Computed values

With r²SCAN+U, we obtain for tetragonal LaNpO2Cl2 in No. 99 a heat of formation of -3.36 eV/atom.

With r²SCAN, we obtain for tetragonal TiVGe in No. 129 a heat of formation of -0.63 eV/atom.

Calculations on tetragonal YIn2F4 in No. 139 with r²SCAN yield a heat of formation of -2.97 eV/atom.

With r²SCAN+rVV10, we obtain for tetragonal CaLa4S5 in No. 87 a heat of formation of -2.44 eV/atom.

With r²SCAN, we obtain for ErCu4Ag in F-43m a heat of formation of -0.26 eV/atom.

Calculations on Dion–Jacobson RbBiNb2O7 with r²SCAN yield a heat of formation of -2.50 eV/atom.

With r²SCAN, we obtain for Cs2(PF6)I in R-3m a heat of formation of -2.78 eV/atom.

With r²SCAN, we obtain for tetragonal Y5Pt2As in No. 140 a heat of formation of -1.11 eV/atom.

Calculations on sodalite-type Sr4Al6O12S with r²SCAN yield a heat of formation of -3.24 eV/atom.

Calculations on tetragonal SrIrAuGa2 in No. 129 with r²SCAN yield a heat of formation of -0.62 eV/atom.

Calculations on tetragonal Sr2Au5Zn2 in No. 123 with r²SCAN yield a heat of formation of -0.53 eV/atom.

With r²SCAN, we obtain for BaAc2ZnO5 in I4/mcm a heat of formation of -3.01 eV/atom.

Calculations on tetragonal SrCaTc2O8 in No. 82 with r²SCAN yield a heat of formation of -2.25 eV/atom.

Calculations on rhombohedral Ca3MgNi14 in No. 160 with r²SCAN yield a heat of formation of -0.11 eV/atom.

With r²SCAN+rVV10, we obtain for Y4Bi3Se in Cmmm a heat of formation of -1.35 eV/atom.

With r²SCAN, we obtain for cubic Na6(SO4)2IF in No. 225 a heat of formation of -2.01 eV/atom.